skutterudite ThPt4Ge12 by r²SCAN -> Fermi-level density of states g(EF) in the presence of SOC 0.44 per eV per atom
Pt2IrTe6 (P-31m, No. 162) by r²SCAN+rVV10 -> Fermi-level density of states g(EF) in the presence of SOC 0.19 per eV per atom